Calculated properties

r²SCAN+rVV10 predicts that Cs3Pm2SmTe6 (C2/m) (remark: 4f levels left out) has an energy above hull of 0.0 meV/atom, a density of 5.49 g/cm³ and a formation energy with spin-orbit coupling of -1.670 eV/atom.
r²SCAN shifted to the HSE06 gap gives Mg3H5F (P2/m) a refractive index at long wavelengths of 1.74, an electronic permittivity of 3.03, a refractive index at 589 nm of 1.78, a birefringence at long wavelengths of 0.051, a birefringence at 589 nm of 0.056 and a Abbe number of 29.
DFT (r2SCAN) gives La4NiZn3 (P4/mmm) a wavelength (dip in reflectance) of 620 nm and a reflectance (dip in reflectance) of 57 %.
r²SCAN+rVV10 shifted to the HSE06 gap predicts that C6H10CdCl4N2 (P21/c) has a refractive index at 589 nm (along b) of 1.77, a refractive index at 589 nm (nearly perpendicular to the ab plane) of 1.78 and a refractive index at 589 nm (at 7° from a) of 1.86.
DFT (r2SCAN) gives SrAl4 (I4/mmm) a formation energy of -0.26 eV/atom.
DFT (r2SCAN) predicts that Th2Ni7 (R-3m) has a states at the Fermi level of 0.75 per eV per atom.
DFT (r2SCAN) predicts that YIrPO (P4/nmm) has a calculated band gap of 0.00 eV.
DFT (r2SCAN) predicts that Y2Ni2Te (P-6m2) has a field gradient Vzz (Y) of -5.35 ×10²¹ V/m², a field gradient's asymmetry (Y) of 0.00, a field gradient Vzz (Te) of 8.48 ×10²¹ V/m² and a field gradient's asymmetry (Te) of 0.00.
r²SCAN+U gives Bi6FeTi4O18 (Fmm2) a sizes of spin moments (with spin-orbit coupling, Fe) of 3.28 μB.
r²SCAN+rVV10 predicts that NaCaNpBr6 (P-31c) has a nearest neighbours (Ca–Br) of 2.88 Å, a nearest neighbours (Np–Br) of 2.90 Å and a nearest neighbours (Na–Br) of 2.98 Å.
DFT (r2SCAN) predicts that Li2PdP4O12 (P-1) has a mean Bader basin volume (Li) of 3.2 Å³, a mean Bader basin volume (Pd) of 19.5 Å³, a mean Bader basin volume (P) of 2.8 Å³ and a mean Bader basin volume (O) of 15.9 Å³.
GW (G0W0@HSE06) predicts that Cu2O (Imma) has a quasiparticle weight at valence top of 0.71 and a quasiparticle weight at conduction bottom of 0.81.